[GGA-PBEsol] ScGe2InSeS4 (Cm): frequency of the lowest Γ-point optical mode (negative values denote imaginary frequencies) = -34.30 cm^-1